First-principles data

a Si vacancy near the interface of nitrided SiO2 on the polar faces of 4H-SiC (3.2 Å into the 4H-SiC from interface 1, the Si face, (0001), of 4H-SiC against nitrided SiO2, at a site bonded to 4 C) was studied in TASK (remark: one site in one model; the defect moves or rebonds away from this site; its rebonding leaves an atom further out short of a bond; a broken-symmetry spin state; the same calculation in HSE06 missed its lab check), where its ε(+1/0) − E_VBM, 4H-SiC equals 1.58 eV.